First-principles data

rhombohedral Ca$_{2}$AuP (space group R3m) by LC-ωPBE+SOC (remark: without LO-TO splitting) -> highest optical phonon frequency at Γ 281 cm-1
Ag2Cu2Zn (space group R-3m) by PET-OMat-S (machine-learned potential) (remark: without LO-TO splitting) -> highest optical phonon frequency at Γ 219 cm-1
monoclinic MgSn$_{2}$ZnTe$_{4}$ (space group P2/m) by PET-MAD-S 1.6 (machine-learned potential) (remark: without LO-TO splitting) -> highest optical phonon frequency at Γ 194 cm-1
monoclinic Mg$_{2}$Cu$_{2}$Si$_{3}$ (space group C2/m) by PET-OMat-S (machine-learned potential) (remark: without LO-TO splitting) -> highest optical phonon frequency at Γ 332 cm-1
TaCoNiPt (space group F-43m) by DFT (PBEsol) (remark: without LO-TO splitting) -> highest optical phonon frequency at Γ 217 cm-1
trigonal K$_{2}$AgCoCl$_{6}$ (space group P$\bar{3}$m1) by DFT (PBEsol) (remark: without LO-TO splitting) -> highest optical phonon frequency at Γ 340 cm-1
monoclinic Sr$_{2}$Bi$_{2}$O$_{7}$ (space group C2/m) by PET-OMat-S (machine-learned potential) (remark: without LO-TO splitting) -> highest optical phonon frequency at Γ 650 cm-1
Sc5Rh4Cu (space group P4/mmm) by SevenNet-0 (machine-learned potential) (remark: without LO-TO splitting) -> highest optical phonon frequency at Γ 238 cm-1
tetragonal hafnium silicon selenide (space group P4/nmm), biaxial ε$_{∥}$ = -1%, (100) plane by DFT (r2SCAN) (remark: without LO-TO splitting) -> highest optical phonon frequency at Γ 345 cm-1
rhombohedral MgZnBi$_{4}$Se$_{8}$ (space group R3m) by MACE-MPA-0 (machine-learned potential) (remark: without LO-TO splitting) -> highest optical phonon frequency at Γ 195 cm-1
tetragonal Ti$_{5}$Fe$_{4}$Rh (space group P4/mmm) by SevenNet-0 (machine-learned potential) (remark: without LO-TO splitting) -> highest optical phonon frequency at Γ 287 cm-1
orthorhombic Cr$_{2}$Ru$_{3}$Rh$_{3}$Hg$_{4}$ (space group Pmmm) by MACE-MPA-0 (machine-learned potential) (remark: without LO-TO splitting) -> highest optical phonon frequency at Γ 243 cm-1
tetragonal Zr$_{2}$VAg (space group P4/mmm) by MACE-MPA-0 (machine-learned potential) (remark: without LO-TO splitting) -> highest optical phonon frequency at Γ 177 cm-1
cubic NbCoCu$_{4}$ (space group F$\bar{4}$3m) by PET-OMat-S (machine-learned potential) (remark: without LO-TO splitting) -> highest optical phonon frequency at Γ 396 cm-1
Ga2 Gd1 Mn1 Ru1 (space group #119) by PET-OMat-S (machine-learned potential) (remark: without LO-TO splitting) -> highest optical phonon frequency at Γ 248 cm-1
KUF6 (space group R-3) by SevenNet-0 (machine-learned potential) (remark: without LO-TO splitting) -> highest optical phonon frequency at Γ 559 cm-1
Mn4CuC2As (space group P-6m2) by DFT (PBEsol) (remark: without LO-TO splitting) -> highest optical phonon frequency at Γ 645 cm-1
monoclinic Li$_{2}$CdPbO$_{4}$ (space group P2/m) by MACE-MPA-0 (machine-learned potential) (remark: without LO-TO splitting) -> highest optical phonon frequency at Γ 498 cm-1
rhombohedral La$_{2}$FeCdO$_{6}$ (space group R$\bar{3}$) by PET-OMat-S (machine-learned potential) (remark: without LO-TO splitting) -> highest optical phonon frequency at Γ 570 cm-1
rhombohedral CaCu$_{2}$Al (space group R$\bar{3}$m) by DFT (r2SCAN) (remark: without LO-TO splitting) -> highest optical phonon frequency at Γ 341 cm-1
tetragonal AgGaGeSe$_{4}$ (space group I$\bar{4}$) by DFT (PBEsol) (remark: without LO-TO splitting) -> highest optical phonon frequency at Γ 277 cm-1
Fe2CoNi (space group P4/mmm) by DFT (PBEsol) (remark: without LO-TO splitting) -> highest optical phonon frequency at Γ 261 cm-1
Hg2Zn3Se5 (space group R3m) by Stillinger-Weber (force field) (remark: without LO-TO splitting) -> highest optical phonon frequency at Γ 326 cm-1
Sr2CaRuO6 (space group I4/m) by MACE-MPA-0 (machine-learned potential) (remark: without LO-TO splitting) -> highest optical phonon frequency at Γ 720 cm-1
cubic CsBaP (space group F$\bar{4}$3m) by BLYP (remark: without LO-TO splitting) -> highest optical phonon frequency at Γ 145 cm-1
Hf2LiNi3Al2 (space group P3m1) by MACE-MPA-0 (machine-learned potential) (remark: without LO-TO splitting) -> highest optical phonon frequency at Γ 483 cm-1
hexagonal BaAu$_{2}$Si (space group P6$_{3}$/mmc) by MACE-MPA-0 (machine-learned potential) (remark: without LO-TO splitting) -> highest optical phonon frequency at Γ 177 cm-1
orthorhombic Ni$_{3}$Cu$_{3}$Sn$_{2}$ (space group Pmmm) by DFT (PBEsol) (remark: without LO-TO splitting) -> highest optical phonon frequency at Γ 237 cm-1
monoclinic lead disulfide (space group P2$_{1}$/c) by r2SCAN+rVV10 (remark: without LO-TO splitting) -> highest optical phonon frequency at Γ 494 cm-1
antiperovskite Ba$_{3}$SnO (space group Pm$\bar{3}$m) by WC (remark: without LO-TO splitting) -> highest optical phonon frequency at Γ 185 cm-1
cubic YAuPd$_{4}$ (space group F$\bar{4}$3m) by PET-OMat-S (machine-learned potential) (remark: without LO-TO splitting) -> highest optical phonon frequency at Γ 289 cm-1
Ag2 Cu1 P1 Te4 (space group #82) by PET-MAD-S 1.6 (machine-learned potential) (remark: without LO-TO splitting) -> highest optical phonon frequency at Γ 294 cm-1